DFT results

DFT (PBEsol) run on CrCo5Ga4(101) surface in P4/mmm, #123, 8.3 Å film finished: surface energy σ = 2.66 J/m²